Simulation summary

| Crystal | Case | Theory | Remark | Result |
|---|---|---|---|---|
| H/Ge(111) at a coverage of one H on every top-layer Ge atom | etch step (*Ge)GeH2(OH) → *GeH + GeH(OH)(g) (GeH(OH) leaving), 1.25 nm² cell | rev-vdW-DF2//r2SCAN+rVV10 | r2SCAN+rVV10 missed its lab check on desorption | ΔE_rxn (to separated products) 1.41 eV |
| SiBr2I2* dissociation to SiBrI2* + Br* over Si-terminated HfSi(210) (lattice constants b < c < a) | - | RPBE//rev-vdW-DF2 | not checked against measurements; an adsorbate has partly split | reaction energy at infinite separation of the adsorbed species -0.95 eV |
| surface step SiH2Cl2* → SiH2Cl* + Cl* on the Ni termination of δ-Ni2Si(100) (cell axes b < a < c) covered beforehand with 2.9 CH2CHCH2 per nm² | 1.05 nm² cell | rev-vdW-DF2 | not checked against measurements; the layer rearranges into a higher form than its reference, and a lower one may exist | reaction energy at infinite separation of the adsorbed species -0.19 eV |
| CH2CO* → CH2* + CO* step on MnP-type RhSi(011) (setting b < a < c) with Si termination and 15.2 Si atoms nm⁻² of precoverage | 1.58 nm² cell | optB88-vdW//rev-vdW-DF2 | not checked against measurements; an adsorbed state may be short-lived; the surface itself rearranges | reaction energy at infinite separation of the adsorbed species 0.11 eV |
| CH3CHCHC* → CH2CHCHC* + H* step on a θ-CuAl2(101) slab with mixed Al/Cu termination | - | optB88-vdW//rev-vdW-DF2 | not checked against measurements; the surface itself rearranges | reaction energy at infinite separation of the adsorbed species 0.30 eV |
| Na2Si2O5 with an amorphous structure | reaction Si-O + HF → Si-F + H-O of one molecule with one Si-O bond, at one 1.58 Å bond picked for a low product, with the attacked Si bonded to 4 O, and the leaving O to 1 Si and 3 Na at angles of 98°, 104° and 114° to the bond | rev-vdW-DF2 on r2SCAN+rVV10 geometries | the same calculation in r2SCAN+rVV10 missed its lab check on reaction energies; a learned potential made the glass; other bonds change too; the search is unsure in glasses with a metal; the molecule splits at another bond first; the attacked bond doesn't fully break | net reaction energy E_rxn (reference: molecule in vacuum and empty glass matrix, negative values favorable) -1.30 eV |
| cleavage reaction N2H4(a) → 2 NH2(a) on the C2H5-covered Ru(10-15) facet (5.9 C2H5 per square nanometre) | 1.35 nm² cell | optB88-vdW//rev-vdW-DF2 | not checked against measurements; the layer has a lower arrangement that the search missed; the search may have missed a lower arrangement of the layer | reaction energy at infinite separation of the adsorbed species -2.19 eV |
| Cl transfer from adsorbed Ti(CH3)Cl2 to the Si/Ti-terminated C54-TiSi2(131) surface (unit cell with a < b < c) to give Ti(CH3)Cl* and Cl* | - | RPBE//rev-vdW-DF2 | this method puts whole depositions too far uphill | reaction energy at infinite separation of the adsorbed species -0.11 eV |
| dissociation of adsorbed NH2 into NH* and H* on Si-terminated Mo5Si3(110) | - | r2SCAN+rVV10//rev-vdW-DF2 | not checked against measurements | reaction energy at infinite separation of the adsorbed species -0.23 eV |
| SiH3OCH3* → SiH2OCH3* + H* on Si-terminated ZrSi2(021) (c < a < b) | - | optB88-vdW//rev-vdW-DF2 | not checked against measurements | reaction energy at infinite separation of the adsorbed species -1.16 eV |
| the reaction AlI3* + NiCl2* → AlClI3* + NiCl* on Al-terminated NiAl(100) | - | RPBE//rev-vdW-DF2 | this method puts whole depositions too far uphill; an adsorbate has partly split | reaction energy at infinite separation of the adsorbed species -0.16 eV |
| InGaZnO4 with an amorphous structure | reaction In-O + H2 → In-H + H-O of one molecule with one In-O bond, at one 2.18 Å bond picked as typical, with the attacked In bonded to 5 O, and the leaving O to 1 Ga, 1 Zn and 1 In at angles of 114° and 126° to the bond | PBE0-D3(BJ) on r2SCAN+rVV10 geometries | the same calculation in r2SCAN+rVV10 missed its lab check on reaction energies; a learned potential made the glass; other bonds change too; the search is unsure in glasses with a metal; reducing the cations instead may be far more favourable | net reaction energy E_rxn (reference: molecule in vacuum and empty glass matrix, negative values favorable) 1.26 eV |